{"formula": "Fe17NiGa6", "sg": "C2", "xc": "r2SCAN meta-GGA", "cell length a [Å]": 9.874, "unit cell dimension b [Å]": 8.990, "unit-cell parameter c [Å]": 6.638}